Computed values

Mo2HfMnMg2Ba6O18 (space group Immm, No. 71); r2SCAN+U; overpotential of oxygen evolution 0.43 V; free energy of the step from OH to O 1.66 eV; free energy of adsorbed OH 0.90 eV; distance from 1.6 eV of the free energy of the step from OH to O 0.06 eV
tapiolite-(Mn) (Ta2MnO6); r2SCAN+U; overpotential of oxygen evolution 0.81 V; free energy of the step from OH to O 2.04 eV; free energy of adsorbed OH 0.29 eV; distance from 1.6 eV of the free energy of the step from OH to O 0.44 eV
FeCrO(PO4) (space group Pnma), u: Cr 2.5; r2SCAN+U with 2.5 eV on Cr; overpotential of oxygen evolution 0.42 V; free energy of the step from OH to O 1.65 eV; free energy of adsorbed OH 0.84 eV
MnVO3 (space group P-1); DFT (r2SCAN); overpotential of oxygen evolution 0.59 V; free energy of the step from OH to O 1.52 eV; free energy of adsorbed OH 0.12 eV
V4O9 (space group Pbcn, No. 60), face: (1 1 0); r2SCAN+U; overpotential of oxygen evolution 1.73 V; free energy of the step from OH to O 0.62 eV; free energy of adsorbed OH -0.09 eV
Na2La2AgB3O9 (space group Ima2, No. 46); DFT (r2SCAN); overpotential of oxygen evolution 0.60 V; free energy of the step from OH to O 1.83 eV; free energy of adsorbed OH 1.72 eV; distance from 1.6 eV of the free energy of the step from OH to O 0.23 eV
La2CoHfO6 (space group P21/c); r2SCAN+U; overpotential of oxygen evolution 0.37 V; free energy of the step from OH to O 1.52 eV; free energy of adsorbed OH 0.21 eV; distance from 1.6 eV of the free energy of the step from OH to O 0.08 eV